First-principles data

transition-state theory on ωB97M-V//r2SCAN+rVV10 run on one-OH-one-H-per-dimer Si(100)-(2×1) with all OH on the same side of the row, etch step (*Si)2(*SiH)Si(OH) + HCl(g) → (*Si)2SiCl(OH) + *SiH2 (HCl breaking the Si-Si dimer bond), simulation cell with a 1.18 nm² cross-section parallel to the surface (remark: r2SCAN+rVV10 missed its lab check on barriers) finished: common logarithm of the reaction frequency per free site in s⁻¹ at 25 °C, gas supplied at 1 Torr = -10.3, common logarithm of the reaction frequency per free site in s⁻¹ at 250 °C, gas supplied at 1 Torr = -4.8, common logarithm of the reaction frequency per free site in s⁻¹ at 600 °C, gas supplied at 1 Torr = -1.8, base-10 logarithm of the forward rate constant in s⁻¹ at 25 °C, with the adsorbed state as the initial state = -6.9, base-10 logarithm of the forward rate constant in s⁻¹ at 250 °C, with the adsorbed state as the initial state = 1.5, base-10 logarithm of the forward rate constant in s⁻¹ at 600 °C, with the adsorbed state as the initial state = 6.0
transition-state theory on r2SCAN+rVV10 run on fluorine-covered α-cristobalite SiO2(101) at 4.9 F atoms/nm², etch step (*O)3SiF + CH3F(g) → (*O)2SiF2 + *OCH3 (CH3F breaking the Si-O back bond), computational cell spanning 1.63 nm² in the surface plane (remark: this method missed its lab check on barriers) finished: decadic logarithm of the barrier-crossing frequency per vacant site in s⁻¹ from the gas at 1 Torr and 25 °C = -37.8, decadic logarithm of the barrier-crossing frequency per vacant site in s⁻¹ from the gas at 1 Torr and 250 °C = -20.4, decadic logarithm of the barrier-crossing frequency per vacant site in s⁻¹ from the gas at 1 Torr and 600 °C = -10.9, log10 of the forward rate constant (s⁻¹) at 25 °C, starting from the adsorbed reactant = -33.0, log10 of the forward rate constant (s⁻¹) at 250 °C, starting from the adsorbed reactant = -13.8, log10 of the forward rate constant (s⁻¹) at 600 °C, starting from the adsorbed reactant = -3.5